Calculated properties

- orthorhombic Rb2Au2SeTe (space group Amm2, orthorhombic): DFT-r2SCAN mean atomic volume 36 Å3/atom
- rhombohedral BaCa3Zr2Ti2O12 (space group R3m, rhombohedral): SevenNet-l3i5 (machine-learned potential) ΔHf -3.1 eV atom⁻¹
- orthorhombic RuFeIr4 (space group Pmmm, orthorhombic), (110) facet, 6.5 Å slab: DFT-HSE06 (remark: doubtful) electron work function 5.2 eV
- BaScIrO6 (space group P312), neutral H interstitial, 27-atom cell, from the pure elements: DFT (LDA) (remark: doubtful: it includes the strain energy of another functional's geometry) ΔEf -1.6 eV
- cubic cesium silicofluoride (space group Fm-3m, cubic), gallium substituting for silicon (Ga_Si), 1/4 substitution: DFT-HSE06 calculated largest eigenvalue gap in the neighborhood of the Fermi level 8.405 eV, calculated E_gap (HOMO-LUMO) 0.685 eV, net μ_spin per cell 1 μB, highest spin moment of any atom 0.159 μB
- trigonal CaBi2O6 (space group P-31m, trigonal): DFT-r2SCAN directional harmonic mean hole mass ⟨1/mh*⟩⁻¹ 3.609 m_0
- SiSn (space group Pnnm), (010) surface, 12.7 Å film, hydrogen-capped: DFT-HSE06 slab thickness between the outermost non-H nuclei 10.60 Å, smallest separation between two non-hydrogen atoms 2.341 Å
- cubic HfZrCr4 (space group F-43m, cubic), titanium substituting for hafnium (Ti_Hf), 1/4 substitution: DFT-r2SCAN substitution energy 0.1 eV
- monoclinic Pd18Tl2In25 (space group Cm, monoclinic), middle dopant pair: DFT-PBEsol near-Fermi-level density of states (DOS, window half-width ≈ 0.4 eV) 0.277 states/eV per atom
- cubic HfNH (space group F-43m, cubic), (110) facet, 7.0 Å slab: DFT-r2SCAN EA 2.4 eV
- monoclinic Y3Co7Ni2 (space group C2/m, monoclinic), neutral cobalt monovacancy (V_Co) (6-fold site), supercell size: 36 atoms: DFT-r2SCAN average outward movement of the atoms coordinating the defect site 0.047 Å, maximum atomic displacement in the host lattice 0.088 Å
- monoclinic K2Na2CuPdS4 (space group Cm, monoclinic): DFT-PBEsol near-Fermi-level density of states (DOS, window half-width ≈ 0.4 eV) 0.210 states/eV per atom, mixing energy relative to KNaPdS2 and KNaCuS2 in the Cmc21 structure 2.201 meV/atom
- WSnS2Se2 (space group Cm), sheet, 3 layers: r2SCAN+SOC (remark: doubtful) electron work function 5.9 eV
- orthorhombic La5Bi4Sb (space group Immm, orthorhombic): DFT-PBEsol near-Fermi-level density of states (DOS, window half-width ≈ 0.4 eV) 0.222 states/eV per atom
- monoclinic Ga2SeSTe (space group Cc, monoclinic): HSE12 threshold energy for strong absorption (10 per micrometer) 3.473 eV, reflectivity R(λ = 589 nm) 19.70 %, RI at 589 nm 2.596, optical extinction coefficient at a wavelength of 589 nm 0.000, RI at 193 nm 2.507, optical extinction coefficient at a wavelength of 193 nm 1.827
- tetragonal SrZn3Ga (space group I4mm, tetragonal), neutral strontium monovacancy (V_Sr), supercell size: 25 atoms: DFT-r2SCAN near-Fermi-level density of states (DOS, window half-width ≈ 0.4 eV) 0.415 states/eV per atom